First-principles data

DFT-HSE06 predicts that a nanosheet of FeClI has a magnetization M of 1.33 μ_B/atom.
revPBE+D3(BJ) gives a nanosheet of cadmium chloride CdCl2 a theoretical electronic band gap of 4.08 eV.
DFT-PBE gives Ta2NbPO10 (No. 25) a theoretical lowest direct bandgap of 0.823 eV.
DFT-r2SCAN gives intermetallic W3Mo4 (No. 166) a formation enthalpy of 0.43 eV/atom.
DFT-PBEsol predicts that intermetallic Fe6Co5Ni (No. 65) (-1% (001) biaxial strain) has a magnetization M of 2.13 μ_B/atom.
DFT-PBE gives cubic LaAlO3 (No. 221) (+3% uniaxial deformation along [110]) a D_calc of 6.307 g/cm^3, an average distance from each atom to its closest neighbor of 2.065 angstrom, a minimum first-shell distance around La of 2.689 angstrom, a maximum distance from La to its first-shell neighbors of 2.775 angstrom and an average strain perpendicular to the loading direction of -0.604 %. When unstrained LaAlO3 (rhombohedral perovskite, R-3c) is measured, the density is 6.51 g/cm³.
PET-OMat-S (machine-learned potential) gives K2RuCl3Br3 (No. 160) an average volume per atom of 30.1 Å³ per atom.
DFT-PBEsol predicts that ordered PbHf0.5Ti0.5O3 (No. 123) has a hole effective mass (harmonic mean over directions) of 0.423 m0.
DFT-PBE predicts that Ge2SiN4 (No. 11) (+3% (001) biaxial strain) has a maximum distance from Ge to its first-shell neighbors of 1.891 angstrom and a strain component in the direction normal to (001) of -2.196 %.
PET-OMat-S (machine-learned potential) predicts that C (No. 206) has a bulk modulus K of 390 GPa. In the lab, C (diamond, Fd-3m) shows a bulk modulus of 446 GPa.
revPBE predicts that CuAu-ordered In0.5Ga0.5Sb (No. 115) (remark: doubtful) has a Hill-averaged shear modulus GH of 21.84 GPa, a Hill-averaged Young's modulus of 54.75 GPa, an elastic stiffness constant C11 of 68.53 GPa, an elastic stiffness constant C12 of 15.43 GPa, an elastic stiffness constant C13 of 26.50 GPa and an elastic stiffness constant C33 of 59.13 GPa.
DFT (LDA) predicts that Co2Ni3Si10 (C2/m) (+2% biaxial strain in the (001) plane) has a density of states N(E) averaged over approximately EF ± 0.4 eV of 0.207 states/eV per atom.
MACE-MPA-0 (machine-learned potential) gives intermetallic LiFe6Ga4 (No. 166) (-3% (0001) biaxial strain) an average volume per atom of 12.7 Å³ per atom.
DFT-PBEsol gives In7GaAs8 (Pmm2) a formation enthalpy of -0.20 eV/atom.
DFT-PBEsol gives the hafnium cobalt phosphide Hf2Co12P7 (No. 174) (collinear AFM, moments changing sign from one (0001) plane to the next) a lattice parameter a of 8.799 angstrom, a c-axis lattice parameter of 3.483 angstrom, a D_calc of 9.109 g/cm^3 and an average distance from each atom to its closest neighbor of 2.210 angstrom.
PET-OMat-S (machine-learned potential) predicts that intermetallic TiTaMoAl9 (No. 42) (remark: without LO-TO splitting) has a maximum zone-center phonon frequency (no LO-TO splitting) of 391 cm^-1.
TASK predicts that antifluorite K2PtCl6 (No. 225) has a theoretical electronic band gap of 2.36 eV.
DFT-PBEsol predicts that Al5P3Sb2 (R3m) (on the lattice of Al5P3As2) has a density of states N(E) averaged over approximately EF ± 0.2 eV of 0.075 states/eV per atom.
HSEsol gives NiGeSe2 (No. 99) (lattice fixed to that of PbGeSe2) a maximum atom-resolved spin moment of 0.849 Bohr magnetons.
GW (G0W0@PBE) gives SiGe (I-4m2) a theoretical lowest direct bandgap of 1.046 eV.
DFT-PBEsol gives a nanosheet of ordered SiAs0.5P0.5 (ε_biax = -1% in plane) a CBM depth below vacuum of 3.89 eV.
DFT-PBEsol gives ordered In0.25Ga0.75Sb (No. 38) a formation enthalpy of -0.09 eV/atom.
DFT-PBEsol gives the indium iron oxide InFe3O6 (No. 146) a hole effective mass (harmonic mean over directions) of 1.724 m0 and a maximum atom-resolved spin moment of 3.749 Bohr magnetons.
DFT-PBE predicts that intermetallic Mg2CdPb (No. 25) (-1% (100) biaxial strain) has a lattice parameter a of 3.399 angstrom, a lattice constant b of 5.290 angstrom, a c-axis lattice parameter of 5.342 angstrom, a D_calc of 6.365 g/cm^3, an average distance from each atom to its closest neighbor of 3.118 angstrom and a minimum first-shell distance around Cd of 3.086 angstrom.
DFT (LDA) predicts that ordered Ga0.5Al0.5As0.5Sb0.5 (No. 25) (remark: without LO-TO splitting) has a maximum zone-center phonon frequency (no LO-TO splitting) of 351 cm^-1.
DFT-r2SCAN gives ordered Ta0.5Nb0.5P (No. 44) (+3% uniaxial deformation along [010]) a maximum distance from P to its first-shell neighbors of 2.557 angstrom and an average strain perpendicular to the loading direction of -0.922 %.
rigid-ion Morse (force field) predicts that h-MgO (P63/mmc) (at 16 GPa) has a lowest optical phonon frequency at Γ (imaginary shown as negative) of 263.9 cm^-1.
PET-OMat-S (machine-learned potential) gives intermetallic DyHf2Zr (No. 25) a bulk modulus K of 79 GPa.
DFT-PBEsol predicts that As3Se2S (No. 164) (P = 15 GPa) has a relative volume change of -15.03 %.
PBE+D3(BJ) predicts that the bismuth tantalum chloride BiTaCl8 (No. 3) has a Hill-averaged shear modulus GH of 4.39 GPa, a Hill-averaged Young's modulus of 11.42 GPa and a ν (Hill average) of 0.300.
DFT (LDA) gives AgTe2Se (No. 139) (-4.5% uniaxial deformation along [001]) an average volume per atom of 23.8 Å³ per atom.
PET-OMat-S (machine-learned potential) gives Cd4Zn4S7Se (P3m1) a formation enthalpy of -0.69 eV/atom.